At the BEEF-vdW level, an Al dopant on an As site in SrIr₂As₂ (No. 139) (1 in 10) shows a substitution energy E_sub of -0.47 eV.
At the PET-OMat-S (machine-learned potential) level, a Hf dopant on an Y site in YRhH₆ (No. 166) (1 in 8) shows a substitution energy E_sub of 2.33 eV.
According to DFT-PBEsol, a S dopant on an O site (next to 1 Hf and 2 V) in ordered V₂Hf₀.₅Ti₀.₅O₅ (No. 38) (1 in 30) has a substitution energy E_sub of 3.62 eV.
According to mBEEF, In substituting for Pb in SbPbF7 (P-1) (1 in 4) (remark: doubtful: it includes the strain energy of another functional's geometry) has a substitution energy E_sub of 1.53 eV.
According to DFT-PBEsol, Al substituting for Zn (site 1 of 3) in Mg2Zn5O7 (C2/m) (1 in 15) (remark: doubtful) has a substitution energy E_sub of -2.09 eV.
At the PET-OMat-S (machine-learned potential) level, As substituting for Ge in W2GeSi3 (P21/m) (1 in 4) shows a substitution energy E_sub of 0.41 eV.
At the WC level, an As dopant on a Se site in Ag₂HgSiS₂Se₂ (No. 5) (1 in 8) (remark: doubtful: it includes the strain energy of another functional's geometry) shows a substitution energy E_sub of 1.08 eV.
At the rVV10 level, Cu substituting for Ta in 1T-TaS2 (P-3m1) (1 in 9) shows a substitution energy E_sub of 2.53 eV.
According to r2SCAN-L, a P dopant on a Sb site in Ga₅AlAs₅Sb (No. 8) (1 in 4) (remark: doubtful: it includes the strain energy of another functional's geometry) has a substitution energy E_sub of -0.68 eV.
According to DFT-r2SCAN, Co substituting for Ni in ScRhNiZn (F-43m) (1 in 8) has a substitution energy E_sub of 0.44 eV.
According to DFT-r2SCAN, a Mo dopant on a Ta site in tantalum dioxyfluoride (TaO₂F) (No. 46) (1 in 8) (remark: doubtful: it includes the strain energy of another functional's geometry) has a substitution energy E_sub of 3.84 eV.
At the DFT-PBEsol level, a Nb dopant on a Ta site in hexagonal tantalum diboride (1 in 8) shows a substitution energy E_sub of -0.31 eV.
At the BEEF-vdW level, an Y dopant on a Sc site (site 1 of 2) in CaSc₄Se₅ (No. 12) (1 in 12) (remark: doubtful: it includes the strain energy of another functional's geometry) shows a substitution energy E_sub of -0.34 eV.
At the DFT (LDA) level, a Cd dopant on a Hg site (2-fold site) in Hg₂OCl (No. 2) (1 in 16) (remark: doubtful: it includes the strain energy of another functional's geometry) shows a substitution energy E_sub of -0.87 eV.
According to DFT-PBEsol, a Pb dopant on an In site (site 2 of 3) in In₅GaSb₆ (No. 1) (1 in 15) (remark: doubtful) has a substitution energy E_sub of 0.84 eV.
At the PET-OMat-S (machine-learned potential) level, an Al dopant on a Hg site (4-fold site) in Cs₅Hg₁₉ (No. 87) (1 in 19) shows a substitution energy E_sub of 0.84 eV.